Simulation summary

With DFT (LDA), we obtain for a neutral aluminum-on-thallium antisite in TlAlI$_4$ (thallium aluminum iodide) (space group P2$_1$/c) (supercell size: 24 atoms, reference: pure elements) (remark: doubtful: it includes the strain energy of another functional's geometry) an energy of formation of 1.51 eV.
Calculations on HgZn4STe4 (space group Imm2) with r2SCAN+D3(BJ) yield a calculated bandgap of 1.03 eV.
Calculations on β-Li$_3$TaO$_4$ (space group C2/c) with DFT (r2SCAN) yield an E$_f$ of -2.71 eV/atom.
With SOGGA, we obtain for niobium at the titanium position in MoSi2-type Ti$_2$Pd (1 of 18 replaced) (remark: doubtful: it includes the strain energy of another functional's geometry) a substitution energy E$_{sub}$ of 0.60 eV.
With DFT (r2SCAN), we obtain for BiSb7O14 (space group P1) a strong-absorption onset (α = 10 μm⁻¹) of 3.427 eV, an optical reflectivity at a wavelength of 589 nm of 16.38 %, a real refractive index (589 nm) of 2.360, an extinction coefficient at 589 nm of 0.000, a real refractive index (193 nm) of 2.191 and an extinction coefficient at 193 nm of 1.260.
With hybrid DFT (HSE06), we obtain for Si3GeC4 (space group Cm) a volume per atom of 10.7 Å³ per atom.
Calculations on SrCa$_3$Si$_2$ (strontium calcium silicide) (space group Pmc2$_1$) with DFT (r2SCAN) yield a volume per atom of 29.1 Å³ per atom.
With hybrid DFT (HSE06), we obtain for the (110) surface of WTiO4 (space group I41md) (7.1 Å film) an ionisation energy of 4.67 eV.
Calculations on silver at the palladium position (9-fold site) in Pd$_3$S (palladium sulfide) (space group Cmcm) (1 of 24 replaced) with DFT (r2SCAN) yield a density of states within about 0.4 eV of the Fermi energy of 0.468 states/eV per atom.
Calculations on vanadium at the tantalum position (site 1 of 3) in Ta$_5$In intermetallic (space group C2/m) (1 of 20 replaced) with DFT (r2SCAN) yield a substitution energy E$_{sub}$ of -0.04 eV.
Calculations on the (001) face of VAlF$_5$ (vanadium aluminum fluoride) (space group Immm) (11.3 Å thick film) with HSEsol yield a calculated bandgap of 3.29 eV.
Calculations on Ag substituting for Ni in Ti2Ni2Al (space group P4/mbm) (1 in 12) with r2SCAN+rVV10 yield a density of states within about 0.4 eV of the Fermi energy of 0.638 states/eV per atom.
Calculations on Ru2Co2Cu4Al7Cd (space group Imm2) (middle pair) with DFT (r2SCAN) yield a d$_{min}$(Cd–Cd) of 4.151 Å.
Calculations on the (10$\bar{1}$0) face of FrKI$_2$ (francium potassium iodide) (space group R$\bar{3}$m) (9.0 Å thick film) with hybrid DFT (HSE06) yield an average nearest-neighbor distance of 3.526 Å, a film thickness measured between the outermost atomic centers of 8.777 Å and a shortest interatomic distance d$_{min}$ of 3.300 Å.
Calculations on Sb$_4$O$_2$S$_2$TeSe (space group Cm) with r2SCAN+D3(BJ) yield an E$_f$ of -0.68 eV/atom.
With hybrid DFT (HSE06), we obtain for a neutral ruthenium vacancy defect in Nb$_5$Ru intermetallic (space group P4/mmm) (supercell size: 24 atoms) a density of states within about 0.4 eV of the Fermi energy of 0.820 states/eV per atom.